Within r²SCAN+rVV10, the reaction N-H* + MoCl5 → N-MoCl4* + HCl at a full inhibitor layer of 2,2,6,6-tetramethyl-3,5-heptanedione (enol) (bound by Hthd + NH2* → C11H19O2* + NH3; 1.7 per nm²) on amorphous Si3N4 with 4.3 NH2 and 4.3 NH per nm² (1.16 nm² cell) (remark: not checked against measurements; its edge-sharing tetrahedra may be unusually reactive; one patch of a glass that a learned potential made; the slab has a lower form) is found to have a reaction energy between isolated reactants and isolated products of 0.97 eV. the reaction Rh(acac)(cod)* + O* → Rh(cyclo[CCH2CH2CHCHCH2CH2CH])(acac)* + OH* on Rh(211) (acac: acetylacetonate, cod: 1,5-cyclooctadiene) was studied in r²SCAN+rVV10//rev-vdW-DF2 (remark: this method puts whole depositions too far uphill; the slab's lower magnetic state isn't used), where its reaction energy with each species adsorbed separately equals -1.22 eV. Within optB88-vdW//r²SCAN+rVV10, the reaction Ti(NMe2)4 → C8H23N4Ti* + H* (by C-H scission; Ti(NMe2)4 = tetrakis(dimethylamido)titanium) at a full inhibitor layer of butanethiol (bound by BuSH → C4H9S* + ½ H2; 5.7 per nm²), less one molecule per cell, on bare Ru(0001) (1.57 nm² cell) (remark: not checked against measurements; a product has no bond to the surface, and might desorb) is found to have a reaction energy to the adsorbed products, relative to the separated reactants of 0.16 eV. the reaction Al(dmap)Cl* → AlCl* + dmap* on Al-terminated θ-CuAl2(001) (dmap: 1-dimethylamino-2-propoxide) was studied in r²SCAN+rVV10//rev-vdW-DF2 (remark: this method puts whole depositions too far uphill), where its reaction energy with each species adsorbed separately equals 0.36 eV. The reaction Si-C + H2O → Si-OH + H-C of one molecule with one Si-C bond in hydrogenated amorphous SiC with 42 atomic percent hydrogen (simulated as Si40C44H60) (one representative site: d(Si–C) = 1.9 Å, attacked Si neighbors 4 C, leaving C neighbors 2 H + 2 Si, ∠Si–C–X = 106°, 108°, 109° from this bond) was studied in r²SCAN+rVV10 (remark: this method missed its lab check on reaction energies; the glass is a bond-switching model), where its E(product) − E(empty glass) − E(free molecule) equals 0.80 eV. Within r²SCAN+rVV10, the reaction MoO2Cl2 → MoO2Cl* + Cl* at a full inhibitor layer of acetic acid (bound by AcOH → C2H3O2* + ½ H2; 7.4 per nm²) on clean (110) facet of W (simulation cell cross-section 1.48 nm²) (remark: not checked against measurements; the inhibitors move aside, over an unknown barrier) is found to have a reaction energy to the adsorbed products, relative to the separated reactants of 0.35 eV. Within RPBE//r²SCAN+rVV10, the etch step (*Si)SiF3 + HCl(g) → *SiH + SiClF3(g) (HCl breaking the last Si-Si back bond; once the site has reacted with 2 F2) on F-terminated Si(100)-(2×1) (one F per dimer atom) (supercell cross-section 1.18 nm²) (remark: not checked against measurements; may include the relief of strain in an etched pit) is found to have a ΔE_rxn with reactants and products at infinite separation of -1.65 eV, an E(adsorbed products) − E(separated reactants) of -1.40 eV and a desorption energy E_des of the volatile product of -0.25 eV. Within r²SCAN+rVV10//rev-vdW-DF2, the surface reaction SiCl2CH2CHCH2* → SiClCH2CHCH2* + Cl* on the Si-terminated MnP-type RhSi(011) surface (axes b < a < c) (remark: not checked against measurements) is found to have a reaction energy with each species adsorbed separately of -0.42 eV. The ligand transfer F* + SiHCl(CH3)2 → Cl* + SiHF(CH3)2, which hands Cl to a top Al atom (originally bonded to 3 O and 3 F) on fluorinated α-Al2O3 (0001) surface with an F coverage of 15.3 nm⁻² (1.37 nm^2 surface supercell) was studied in RPBE//r²SCAN+rVV10 (remark: not checked against measurements; a surface atom is also pulled from its site; the product has a lower form), where its ΔE (separated reactants → separated products) equals 1.63 eV and its ΔE_des of the gaseous product equals 0.12 eV. the reaction MoCp(CO)2(NO)* → Mo(CO)2(NO)* + (Cp)* on Mo(321) was studied in r²SCAN+rVV10//rev-vdW-DF2 (remark: this method puts whole depositions too far uphill), where its reaction energy with each species adsorbed separately equals -0.93 eV. Within optB88-vdW//rev-vdW-DF2, dissociation of adsorbed CHNH2 into CHNH* and H* on Si-terminated CoSi2(111) (remark: not checked against measurements) is found to have a reaction energy with each species adsorbed separately of -0.30 eV. Within rev-vdW-DF2, the reaction Co(iPr-amd)* + H* → Co* + HiPr-amd* on Al/Co-terminated CoAl(110) (HiPr-amd: N,N'-diisopropylacetamidine, iPr-amd: N,N'-diisopropylacetamidinate) (remark: this method puts whole depositions too far uphill; the program warned about an electronic state) is found to have a reaction energy with each species adsorbed separately of 0.64 eV. HfNCl* → HfN* + Cl* on the Hf/N-terminated HfN(100) surface was studied in r²SCAN+rVV10//rev-vdW-DF2 (remark: this method puts whole depositions too far uphill; the program warned about an electronic state), where its reaction energy with each species adsorbed separately equals 0.43 eV. the surface step AlCl* + H* → Al* + HCl* on an Al3Sc(111) surface terminated by both Al and Sc was studied in r²SCAN+rVV10//rev-vdW-DF2 (remark: this method puts whole depositions too far uphill), where its reaction energy with each species adsorbed separately equals 1.90 eV. the elementary step Ta(NH)F* → TaNF* + H* on the N-terminated (10-11) surface of ε-phase TaN was studied in rev-vdW-DF2 (remark: this method puts whole depositions too far uphill), where its reaction energy with each species adsorbed separately equals -0.78 eV. the reaction Ti(CH3CH(CH2)CH3)F3* → Ti(CH3C(CH2)CH3)F3* + H* on Al-terminated γ-TiAl(110) was studied in optB88-vdW//rev-vdW-DF2 (remark: this method puts whole depositions too far uphill), where its reaction energy with each species adsorbed separately equals 0.18 eV. the reaction Ni(EtCp)2* → Ni(cyclo[C(CHCH3)CHCHCHCH])(EtCp)* + H* on Ni-terminated δ-Ni2Si(100) (axes b < a < c) was studied in r²SCAN+rVV10//rev-vdW-DF2 (remark: this method puts whole depositions too far uphill), where its reaction energy with each species adsorbed separately equals -2.62 eV. Within rev-vdW-DF2, the reaction Ti(N(CH3)2)3(NH2)(Cp)* → Ti(N(CH3)2)3Cp(NH)* + H* on N/Ti-terminated TiN(100) (remark: this method puts whole depositions too far uphill) is found to have a reaction energy with each species adsorbed separately of 0.54 eV. splitting of chemisorbed CH3NH into adsorbed CH3N and a hydrogen adatom on Si-terminated WSi2(112) with the tetragonal structure was studied in rev-vdW-DF2 (remark: not checked against measurements), where its reaction energy with each species adsorbed separately equals -0.14 eV. the reaction TiCpCl3* + AlH(CH3)2* → TiCpCl2* + AlH(CH3)2Cl* on Al-terminated Al3Ti(110) was studied in rev-vdW-DF2 (remark: this method puts whole depositions too far uphill), where its reaction energy with each species adsorbed separately equals -0.98 eV. Within optB88-vdW//r²SCAN+rVV10, the reaction O-H* + Ru(EtCp)2 → O-Ru(EtCp)* + EtCpH (Ru(EtCp)2 = bis(ethylcyclopentadienyl)ruthenium) at a full inhibitor layer of butanal (bound by butanal + H* → C4H9O*; 3.0 per nm²), less one molecule per cell, on hydroxylated monoclinic ZrO2(-111), with 4.5 bridging OH per nm² (1.33 nm² cell) (remark: not checked against measurements) is found to have a reaction energy to the adsorbed products, relative to the separated reactants of 0.87 eV. the reaction Mo(C6H6)* → Mo(cyclo[CCHCHCHCHCH])* + H* on Mo/N-terminated β-Mo2N(001) was studied in rev-vdW-DF2 (remark: this method puts whole depositions too far uphill), where its reaction energy with each species adsorbed separately equals 0.04 eV. the reaction CH3NH* → CH3* + NH* on Al/Ir-terminated IrAl(110) was studied in optB88-vdW//rev-vdW-DF2 (remark: not checked against measurements), where its reaction energy with each species adsorbed separately equals -0.11 eV. scission of surface-bound Co(CO)2(NO) into surface-bound Co(CO)(NO) and CO on Co(0001) was studied in r²SCAN+rVV10//rev-vdW-DF2 (remark: this method puts whole depositions too far uphill; a ligand is bound by another atom than usual), where its reaction energy with each species adsorbed separately equals -0.21 eV.